Q: What does DD-PBE0 on HSE06 geometries give for interstitial H complexed with a substitutional N impurity at the O site in B4 zinc(II) oxide (charge +1, spin 1/2, about Cs symmetry, nucleus: Zn with 3 O at 1.90 to 1.93 Å and 1 H at 2.09 Å, 2.76 Å from the atom with the most spin)?
A: The ⁶⁷Zn quadrupolar coupling constant CQ is 54.0 MHz and the site spin magnetisation (Voronoi-cell integration) is 0.005 electrons.